Computed values

OFR2 predicts that a neutral lutetium vacancy (11-fold site) in Lu$_{4}$B$_{3}$C$_{4}$ in P2/m (calculated in a cell of 44 atoms) has a density of states N(E) averaged over approximately E$_{F}$ ± 0.4 eV of 0.223 states/eV per atom.
HSE12 gives a neutral carbon vacancy (next to 1 Nb, 4 Ta and 1 Ti) in NbTa$_{2}$TiC$_{4}$ in P4/mmm (calculated in a cell of 32 atoms) a density of states N(E) averaged over approximately E$_{F}$ ± 0.4 eV of 0.249 states/eV per atom.
DFT-LDA predicts that a mercury substitutional on zinc in Zn$_{3}$LaMg$_{2}$ in P6/mmm (substituted fraction x = 1/18) has a density of states N(E) averaged over approximately E$_{F}$ ± 0.4 eV of 0.449 states/eV per atom.
BEEF-vdW predicts that MoTa$_{7}$Nb in Imm2 has a density of states N(E) averaged over approximately E$_{F}$ ± 0.4 eV of 1.250 states/eV per atom and a mixing energy relative to NbMo$_{8}$ and NbTa$_{8}$ in the I4/mmm structure of -38.36 meV atom⁻¹.
DFT-LDA gives a bismuth substitutional on germanium (next to 5 Ge, 2 Nb and 3 Ta) in Nb$_{2}$TaGe$_{6}$ in C222 (doped with 4.17% bismuth) a density of states N(E) averaged over approximately E$_{F}$ ± 0.4 eV of 0.357 states/eV per atom.
EV93 predicts that SnIn$_{2}$MnO$_{6}$ in R3 has a density of states N(E) averaged over approximately E$_{F}$ ± 0.4 eV of 0.200 states/eV per atom, a spin polarization near the Fermi level of 96.46 % and a maximum site-projected spin moment of 4.466 Bohr magnetons.
v2-sregTM gives a palladium substitutional on indium in D019 InTi$_{3}$ (substituted fraction x = 1/6) a density of states N(E) averaged over approximately E$_{F}$ ± 0.4 eV of 1.318 states/eV per atom.
GFN1-xTB (tight binding) predicts that Si$_{5}$C in P2/m has a density of states N(E) averaged over approximately E$_{F}$ ± 0.4 eV of 0.180 states/eV per atom.
DFT (PBEsol) gives a vanadium substitutional on hafnium in CrHfSi in Pnma (substituted fraction x = 1/8) a density of states N(E) averaged over approximately E$_{F}$ ± 0.4 eV of 0.739 states/eV per atom.
HISS predicts that Hf4NbCN4 in R3m has a density of states N(E) averaged over approximately E$_{F}$ ± 0.4 eV of 0.276 states/eV per atom.
HSE06 hybrid DFT gives a cobalt substitutional on chromium in NiCrSrP$_{2}$ in I$\bar{4}$m2 (substituted fraction x = 1/5) a density of states N(E) averaged over approximately E$_{F}$ ± 0.4 eV of 0.305 states/eV per atom.
r²SCAN+rVV10 gives a copper substitutional on manganese (8-fold site) in Al$_{4}$Mn$_{3}$ in I4/mmm (substituted fraction x = 1/15) a density of states N(E) averaged over approximately E$_{F}$ ± 0.4 eV of 0.507 states/eV per atom, a spin polarization near the Fermi level of -37.40 %, a total magnetic moment per cell of 42.56 Bohr magnetons and a maximum site-projected spin moment of 3.490 Bohr magnetons.
DFT-LDA predicts that Au substituting for Ni (site 2 of 2) in Ni6InSn in P-6m2 (1 in 18) has a density of states N(E) averaged over approximately E$_{F}$ ± 0.4 eV of 0.972 states/eV per atom.
r2SCAN meta-GGA gives Sn substituting for Bi in Zr4Bi3 in I-43d (1 in 12) a density of states N(E) averaged over approximately E$_{F}$ ± 0.4 eV of 0.724 states/eV per atom.
optB88-vdW gives Au$_{2}$VNb$_{3}$ in Amm2 a density of states N(E) averaged over approximately E$_{F}$ ± 0.4 eV of 0.739 states/eV per atom.
DFT (PBEsol) predicts that Rh$_{2}$CaB$_{2}$ in Fddd has a density of states N(E) averaged over approximately E$_{F}$ ± 0.4 eV of 0.223 states/eV per atom.